Within r²SCAN ΔSCF on r²SCAN+rVV10 geometries, a surface O atom (bonded to H and 2 La, and to Al of the adsorbate; donating an H bond to O; 0.2 Å above the adsorbate-free surface's top heavy atom) beside the adsorbed product of the step O-H* + AlMe2Cl → O-AlMeCl* + CH4 on (0001) face of hexagonal-phase La2O3 after hydroxylation, with OH at an areal density of 10.0 nm⁻² (0.83 nm⁻² coverage) (remark: its lab check passed, but had no case like this; one of several forms of this termination; the surface is metastable, as it has a lower form; the substrate's O line converged slowly; the product may have lower forms) is found to have an initial-state contribution to the O 1s core-level shift relative to the substrate peak of 1.60 eV. Within r²SCAN ΔSCF on r²SCAN+rVV10 geometries, a surface O atom (bonded to 4 Mg, and to N of the adsorbate; 0.6 Å above the adsorbate-free surface's top heavy atom) beside reacted NF3 (split into FN (on Mg and O) and 2 × F (on Mg)) on clean (100) surface of MgO (0.71 nm⁻² coverage) (remark: its lab check passed, but had no case like this; other products may be lower) is found to have an initial-state contribution to the O 1s core-level shift relative to the substrate peak of 5.13 eV. An O atom (in C4H10GaO3; bonded to H and O; donating an H bond to O) of the adsorbed product of the step O-GaEt2* + O3 → O-GaEt(CH2CH2-OOOH)* (earlier: GaEt3 binds at O-H and loses Et as C2H6) on hydroxylated β-Ga2O3(010) at a terminal OH coverage of 5.8 nm⁻² and a bridging OH coverage of 5.8 nm⁻² (0.73 nm⁻² coverage) was studied in r²SCAN ΔSCF on r²SCAN+rVV10 geometries (remark: not checked against measurements; the product may have lower forms), where its O 1s BE shift due to initial-state effects (reference: O attached to one O in an isolated O3 molecule) equals -1.59 eV. Within r²SCAN ΔSCF on r²SCAN+rVV10 geometries, a surface O atom (bonded to 2 Al; 2.7 Å below the adsorbate-free surface's top heavy atom) beside reacted OH (turned into H2O (with H from the slab, on Al)) on amorphous Al2O3 bearing 7.2 OH groups per square nanometer (0.90 nm⁻² coverage) (remark: its lab check passed, but had no case like this; one small patch, and a learned potential made the glass; the surface is metastable, as it has a lower form; other products may be lower; about the mean of a spin-split line) is found to have an initial-state contribution to the O 1s core-level shift relative to the substrate peak of 1.21 eV. Within r²SCAN ΔSCF on r²SCAN+rVV10 geometries, an O atom (bonded to C and Si) of intact adsorbed (3-aminopropyl)triethoxysilane on Ru(0001) with a quarter monolayer of atomic oxygen adsorbed at hcp hollows in a (2×2) arrangement (0.57 nm⁻² coverage) (remark: not checked against measurements) is found to have an initial-state part of the O 1s shift (relative to O bonded to C and Si in gaseous APTES, after adding the adsorbate-free surface's work function) of 1.97 eV. Within PBEsol ΔSCF on HSE06 geometries, an O atom (bonded to 2 Si at 1.62 to 1.67 Å with an angle of 119°; 3.1 Å from the defect's centre; 0.4 Å into the amorphous SiO2 from the interface) at a Ge dangling bond (backed by two Si and one Ge) (charge 0; spin moment 1 μB; 1.4 Å into the Si0.25Ge0.75 from the interface) in a stack of SiO2/relaxed Si0.25Ge0.75(001) (remark: atoms' shifts narrowly missed their lab check; one small model of the interface; the alloy is an ordered stand-in) is found to have an initial-state component of the O 1s CLS vs. the same atom in the defect-free cell of -0.01 eV and an O 1s ΔBE, final-state part (with defect minus without, same atom) of -0.04 eV. Within r²SCAN ΔSCF on r²SCAN+rVV10 geometries, an O atom (bonded to O, and to Ga of the surface) of intact adsorbed O3 on clean (10-10) surface of GaN (1.01 nm⁻² coverage) (remark: not checked against measurements; at best metastable, as a reacted form is lower) is found to have an O 1s BE shift due to initial-state effects (reference: O attached to one O in an isolated O3 molecule) of -2.45 eV. Within r²SCAN ΔSCF on r²SCAN+rVV10 geometries, an O atom (in Cl2OV; bonded to V) of the adsorbed product of the step Si-H* + VOCl3 → Si-VOCl2* + HCl on H/Si(100)-(2×1) (1 ML, one H per dimer atom) (0.85 nm⁻² coverage) (remark: not checked against measurements; the product may have lower forms) is found to have an initial-state contribution to the O 1s core-level shift relative to O bonded to V in gas-phase VOCl3 of -0.82 eV. Within r²SCAN ΔSCF on r²SCAN+rVV10 geometries, an O atom (bonded to Mo, and to In of the surface) of intact adsorbed MoO2Cl2 on bare (111) slab of bixbyite-phase In2O3 (0.56 nm⁻² coverage) (remark: not checked against measurements; at best metastable, as a reacted form is lower) is found to have an initial-state contribution to the O 1s core-level shift relative to O bonded to Mo in gas-phase MoO2Cl2 of -0.42 eV. Within r²SCAN ΔSCF on r²SCAN+rVV10 geometries, a surface O atom (bonded to H, and to O of the adsorbate; accepting an H bond from O, donating an H bond to O; 0.5 Å above the adsorbate-free surface's top heavy atom) beside reacted atomic O (turned into HO2 (with OH from the slab, on Si)) on α-quartz SiO2(10-10) with 7.6 vicinal silanols per nm² (coverage 0.76 per nm²) (remark: its lab check passed, but had no case like this; other products may be lower) is found to have an initial-state contribution to the O 1s core-level shift relative to the substrate peak of 1.59 eV. Within r²SCAN ΔSCF on r²SCAN+rVV10 geometries, an O atom (bonded to O, and to 2 Zr of the surface) of intact adsorbed O3 on bare monoclinic ZrO2(-111) (coverage 0.75 per nm²) (remark: not checked against measurements) is found to have an O 1s BE shift due to initial-state effects (reference: O attached to one O in an isolated O3 molecule) of -1.88 eV.